- La2Pd3Pt3 (P-4m2), ε_biax = +2% in the (100) plane: PBEsol (remark: doubtful) density of states within about 0.2 eV of the Fermi level 0.525 states/eV per atom
- Ag3AuIn4 (P3m1): LDA density of states within about 0.2 eV of the Fermi level 0.319 states/eV per atom
- I2P2Sb2Sn (R3m): PBE+D3(BJ) density of states within about 0.2 eV of the Fermi level 0.558 states/eV per atom
- GaAl (Aem2): PBE+D3(BJ) density of states within about 0.2 eV of the Fermi level 0.158 states/eV per atom
- MoO6PbSr2 (Fm-3m), at the lattice parameters of Sr2CaMoO6: PBEsol density of states within about 0.2 eV of the Fermi level 0.448 states/eV per atom
- SrMoO3 (Pm-3m), at 20 GPa: r²SCAN density of states within about 0.2 eV of the Fermi level 0.317 states/eV per atom
- HNi (Fm-3m): revPBE (remark: doubtful) density of states within about 0.2 eV of the Fermi level 0.434 states/eV per atom
- B2 IrAl (Pm-3m), at 5 GPa: SCAN density of states within about 0.2 eV of the Fermi level 0.203 states/eV per atom, mean Fermi velocity 4.828 10⁵ m/s